Calculated properties

Task: estimate the DFT (PBEsol) result for Ti2IrO5(100) (space group C2/m) (9.6 Å film).
Answer: work function φ 5.74 eV